Computed values

formula & space group & system & theory & cell volume per atom [A^3/atom] \\
\hline
ReFePdNi5 & P4/mmm & - & AM05 & 11.5 \\
rhombohedral InLa$_2$ScO$_6$ & No. 146 & - & DFT-PBE & 14.3 \\
orthorhombic SnCu$_3$Ni$_3$Li & No. 38 & - & AM05 & 12.1 \\
tetragonal VLiF$_4$ & No. 109 & +1.2% (100) biaxial strain & DFT-PBEsol & 10.9 \\